First-principles data

α-cristobalite SiO2(101) with a single-silanol density of 4.9 nm⁻², band of the bend of OH bonded to Zr (mixed with the torsion of OH bonded to Si; one mode per cell) at the reacting site after the step Zr-O-H* + HfCl4 → Zr-O-HfCl3* + HCl (earlier: ZrCl4 binds at O-H and loses Cl as HCl, then H2O replaces the grafted group's Cl with OH, releasing HCl (three times)), in-plane cell area of 1.6 nm² | PBEsol (remark: not checked against measurements; the product may have lower forms; rough, from few k-points) | IR band intensity per simulation cell (sum over both field directions parallel to the surface) 75 km/mol